1. monoclinic ZrO2 in P21/c, N on O's site, charge 0, spin 1/2, on the O site with 3 Zr at a mean 2.09 Å, about C1 symmetry, nucleus: Zr with 6 O at 2.07 to 2.28 Å and 1 N at 2.12 Å, 2.12 Å from the atom with the most spin: DD-PBE0 on HSE06 geometries (remark: this charge is never the stable one; the isotropic part lacks core polarization) anisotropic component (A∥ − A_iso)/2 of the ⁹¹Zr hyperfine tensor -1.82 MHz
2. perovskite BaSnO3, (111) film at +2% biaxial strain, space group R-3c, pseudocubic axes a ≤ b ≤ c: GGA-PBEsol (remark: not checked against measurements; functionals give different space groups) unit-cell edge length a 4.160 Å, cell length b 4.160 Å, lattice parameter c 4.160 Å, V per formula unit 71.93 Å^3, avg. ∠M–X–M (X = anion linking MX₆ octahedra) 171.4 degrees, max. cell-angle deviation from 90° 1.2 degrees
3. Ru(0001) with 8.9×10¹⁴ O/cm² on its terrace, etch step *RuO2 + *O → RuO3(g) (the Ru is an adatom, and takes O from the terrace), surface area of 1.01 nm² per cell: RPBE//r²SCAN+rVV10 (remark: not checked against measurements) energy barrier 0.49 eV, reverse activation energy from the adsorbed products 0.12 eV, overall energy barrier, desorption included (largest energy rise from any state to any later state) 2.34 eV
4. H:Si0.5Ge0.5(100)-2×1 with both atoms of every dimer singly H-terminated, band of the bend of SiH bonded to two Ge and Si (2 modes per cell) at the reacting site after the step Si-H* + Hf(NMe2)4 → Si-Hf(NMe2)3* + HNMe2, in-plane cell area of 1.2 nm²: rev-vdW-DF2 (remark: one random arrangement of the alloy; the product may have lower forms) harmonic freq. (intensity-weighted avg.) 599 cm⁻¹
5. H2S adsorbed on bare NiO(100), coverage 0.73 per nm², intact: r²SCAN+rVV10 (remark: no Hubbard U) shortest adsorbate–surface S–Ni distance 2.39 Å, largest S-H bond length change upon adsorption 0.005 Å
6. metathesis reaction NbCl5 + Al(C2H5)3 → Nb(C2H5)Cl4 + Al(C2H5)2Cl in the gas phase: PBE0-D3(BJ)//ωB97X-D3(BJ) (remark: not checked against measurements) enthalpy of reaction at 298 K -69.7 kJ/mol
7. single Ru impurity atom in fluorosilicate glass (FSG) (SiOF) with 7% F, E_F halfway between the valence and conduction band edges: r²SCAN (remark: not checked against measurements; the glass is a bond-switching model) equilibrium charge state 1 e
8. gas-phase dissociative electron attachment e⁻ + SiH2Ph → SiHPh⁻ + H: B2GP-PLYP-D3(BJ)//ωB97X-D3(BJ) (remark: not checked against measurements) thermodynamic threshold (T = 0 K) 1.73 eV
9. reaction [Au(H2O)2]⁺ + Cl⁻ ⇌ [AuCl(H2O)] + H2O in aqueous solution: ωB97M-V/C-PCM//B3LYP-D4 with no outer waters (remark: the same calculation in ωB97M-V/SMD missed its lab check) log10 of the stability constant at 25 °C 17.2
10. wet-etch step in which HF in water breaks the SiHF-Si bond on a Si(100)-like edge of the H-capped Si10 cage, 1 M etchant, 3 more waters treated explicitly, associative channel: LC-ωPBE-D3(BJ)/SMD//B3LYP-D4 (remark: this method missed its lab check; the change with temperature is unreliable; B3LYP-D4 and ωB97M-V disagree, so the saddle may be misplaced) common logarithm of the transition-state theory (TST) rate per bond per second in 1 molar etchant at 80 °C -1.4
11. w-AlN:Sc with Sc at 25% of cation sites, (0001) thin film, in-plane biaxial strain +3%, one Al36Sc12N48 quasirandom supercell, homogeneous ferroelectric switching along the path through the planar h-BN-like configuration: r²SCAN+rVV10 (remark: not checked against measurements) polarization switching barrier 101.2 meV per formula unit, energy of the switched state relative to the initial state, with the dopant sites unchanged 3.2 meV per formula unit
12. gaseous Ni(CH3N(CH2)CH2CH(CH3)O)(dmap), dmap: 1-dimethylamino-2-propoxide: ωB97M-V//ωB97X-V (remark: spin-contaminated) lowest-energy spin multiplicity 2
13. cyclo[CH2CH2CH2CH2CH2CH]* → cyclo[CH2CH2CH2CH2CHCH]* + H* on Ni(111): harmonic transition-state theory on RPBE//rev-vdW-DF2 log10 of the forward rate coefficient in s⁻¹ at 200 °C 8.0, log10 of the forward rate coefficient in s⁻¹ at 300 °C 8.9, log10 of the forward rate coefficient in s⁻¹ at 400 °C 9.5, log10 k_b (s⁻¹ per site, unit coverages) at 300 °C 7.0
14. SiN* dissociation to N* and Si* on the Al/Rh-terminated RhAl(110) surface: harmonic transition-state theory on rev-vdW-DF2 (remark: this method missed its lab check on barriers; only an estimate, as no saddle converged) log10 of the forward rate coefficient in s⁻¹ at 200 °C 0.5, log10 of the forward rate coefficient in s⁻¹ at 300 °C 2.7, log10 of the forward rate coefficient in s⁻¹ at 400 °C 4.2, log10 k_b (s⁻¹ per site, unit coverages) at 300 °C 7.1
15. a-InGaZnO4 obtained at a quenching rate of 270 K ps⁻¹, O atom (bonded to 1 Ga and 3 Zn; 3.18 Å from the defect) at an O vacancy (charge +2; the missing O was bonded to 1 In, 1 Ga and 2 Zn; nearest metals In at 2.4 Å, Zn at 2.4 Å, Ga at 2.6 Å, Zn at 3.0 Å and Zn at 3.2 Å): LAK on r²SCAN geometries (remark: such values missed their lab check; a learned potential made the glass) C_Q (e²qQ/h) of ¹⁷O 2.25 MHz
16. hydrolytic scission of the Si–Si bond of the silicon model cluster Si(SiH3)2(OH)-SiH3 in water with F⁻ assistance, 3 more waters included explicitly, 1 mol dm⁻³ etchant, proceeds directly with no adduct: r²SCAN-D4/SMD//B3LYP-D4 (remark: this method missed its lab check) maximum Gibbs energy rise from the reactants or any minimum to a later transition state at 25 °C 85.0 kJ/mol, common logarithm of the transition-state theory (TST) rate per bond per second in 1 molar etchant at 25 °C -2.1
17. one N atom replacing one O atom in amorphous Ga-Zn oxide (Ga:Zn atomic ratio 1:2), O site originally coordinated by Ga (1.85 Å) and three Zn (1.97, 2.02 and 2.12 Å): HISS (remark: a learned potential made the glass; not checked against measurements, and a related check on crystals missed; a single hole may be bound too weakly; one site in one model) E_c − ε(+/0) 2.26 eV, E_c − ε(0/−) 0.94 eV, ε(+/0) − E_v 1.40 eV, ε(0/−) − E_v 2.72 eV
18. gas-phase formation of Ga(CH3O)(CH3)2 and CH4 from Ga(CH3)3 and CH3OH by protonolysis: r²SCAN-D4//ωB97X-D3(BJ) enthalpy of reaction at 298 K -95.3 kJ/mol
19. Al in Fm-3m, #225, P substituting for Al at an intrinsic stacking fault (ISF) on (111): r²SCAN (VASP) relaxation volume at a bulk-like site far from the fault plane -1.8 Å^3
20. gas-phase electron–CHF2CF2CHF2 collision process yielding the CHF2CF2CHF⁺ fragment ion, a neutral F atom and 2 free electrons, parent molecule: 1,1,2,2,3,3-hexafluoropropane: ωB97M-V//ωB97X-D3(BJ) thermodynamic threshold (T = 0 K) 14.11 eV
21. Ti-doped antipolar orthorhombic Pbca Hf0.5Zr0.5O2 with 6.25% of the cation sites occupied by Ti, fully relaxed, single Hf15Zr15Ti2O64 SQS: r²SCAN+rVV10 O effective coordination number 3.4, mean bond length at O sites 2.129 Å
22. amorphous organosilicate dielectric (SiCOH) with a CH2 bridge fraction of 0.25 (model composition Si32C16O48H32), one Xe atom, bottleneck geometry for a single cell: centre to nearest atom of the empty glass 1.61 Å, ring composition 8 Si, 2 C and 6 O, shortest guest–glass separation Xe···O 2.93 Å: PBE0-D3(BJ) on r²SCAN+rVV10 geometries (remark: not checked against measurements; the glass is a bond-switching model) activation energy for permeation, from the gas phase to the top of the easiest path through the glass 1.37 eV, migration barrier from the lowest-energy site to the highest saddle point on the most favorable path through the glass 1.62 eV
23. Ge in Fd-3m, #227, S substituting for Ge at an intrinsic stacking fault (ISF) on (111), charge q = 0, vs. the same site in the bulk crystal: PBEsol on rescaled r²SCAN geometries (VASP) (remark: not checked against measurements; the reference site may not be converged; a lower structure may be missing) segregation energy in a hexagonally stacked layer 0.4 Å from the fault centre -0.252 eV, segregation energy in a hexagonally stacked layer 2.9 Å from the fault centre -0.091 eV
24. gaseous VI4⁻, anion of: vanadium tetraiodide: ωB97M-V//ωB97X-D3(BJ) multiplicity of the most stable spin state 3
25. the gas-phase ion-pair formation e⁻ + GeF2Br → GeFBr⁺ + F⁻ + e⁻: CCSD(T)//ωB97X-D3(BJ) (remark: not checked against measurements) thermodynamic threshold (T = 0 K) 10.18 eV
26. the aqueous equilibrium [Ge(C4H4O6)(OH)2(H2O)] + H2O ⇌ [Ge(C4H4O6)(OH)3(H2O)]⁻ + H⁺, ligand, in any protonation state: L-tartrate: ωB97M-V/SMD//B3LYP-D4 with no outer waters and a literature proton hydration energy (remark: this method missed its lab check; the method's mean absolute error on like measurements is 4.1 log units) acid dissociation constant (pKa) at 25 °C 0.6, ΔG° of reaction at 25 °C 3.5 kJ/mol
27. wurtzite GaN in P63mc, #186, N_{i} center, spin magnetic moments of 1 and 0 μB in charge states 0 and -1, respectively: r²SCAN (remark: such values missed their lab check) emission linewidth at 0 K for hole capture by the -1 charge state 0.45 eV
28. gas-phase DEA channel B(CO) + e⁻ → B⁻ + CO: PBE0-D3(BJ)//ωB97X-D3(BJ) (remark: not checked against measurements) thermodynamic threshold (T = 0 K) 1.16 eV
29. three-step thermal ALD of Mo on the Mo(110) surface with sequential Mo(CH2CHCH2)4, O2 and NH3 exposures, doses: 10 Pa for 2 s then 100 Pa for 10 s then 100 Pa for 10 s, with 5 s purges: a mean-field microkinetic model on RPBE//rev-vdW-DF2 (worse than guessing on published processes) (remark: this model missed its lab check; the precursor already loosens a ligand as it lands; the model has no sink for the precursor's carbon, so any that stays limits growth; no sign that the precursor is stable; saturation is unsure, as dense layers rebuild the surface) maximum deposition temperature within the ALD window, scanned from 50 to 400 °C 400 °C
30. gas-phase reaction TeH(NiPr2) → Te + HNiPr2: ωB97M-V//PBE0-D3(BJ) (remark: not checked against measurements; spin-orbit coupling is treated only roughly) reaction enthalpy at 298 K 38.6 kJ/mol, Gibbs energy change on reaction at 298 K and 1 bar -1 kJ/mol, Gibbs energy change on reaction at 500 K and 1 bar -28 kJ/mol, Gibbs energy change on reaction at 700 K and 1 bar -54 kJ/mol
31. m-phase Hf0.25Zr0.75O2 with P21/c symmetry, fully relaxed, single Zr24Hf8O64 SQS: HSE06 on r²SCAN+rVV10 geometries (remark: not checked against measurements) E − E_Pca2_1 -63.9 meV per formula unit
32. polar Pca2₁ ZrO2 containing Er on 6.25% of cation sites together with compensating O-site vacancies on 1.56% of O sites, (001) film, ε_xx = ε_yy = -2%, single SQS cell (Zr30Er2O63): r²SCAN+rVV10 mean atomic charge of Er from Bader analysis 2.19 e, mean atomic charge of Zr from Bader analysis 2.68 e, mean atomic charge of O from Bader analysis -1.35 e